Calculated properties

Calculations on monoclinic BiAsO$_4$ (P2$_1$/m) with r2SCAN meta-GGA yield a high-frequency dielectric constant ε$_∞$ (r2SCAN) of 4.18.